Computed values

Cu₃Ag(110) [P4/mmm], film thickness 9.5 Å by PET-OMAD-S (machine-learned potential) → surface energy 1.52 J/m²
AgV₃S₆(112̄0) [R3̄], film thickness 10.9 Å by hybrid DFT (HSE06) (remark: doubtful: it includes the strain energy of another functional's geometry) → surface energy -0.10 J/m²